Simulation summary

TASK gives H interstitial defect in the vicinity of the monoclinic ZrO2(001)/a-SiO2 interface (depth of 0.1 Å in amorphous SiO2 from interface 1, 1 O neighbor(s) in charge state +1, 1 Si and 1 Zr neighbor(s) in charge state -1) (remark: one site in one model; the same calculation in HSE06 missed its lab check) an ε(+1/-1) − E_VBM (monoclinic ZrO2) of 3.94 eV.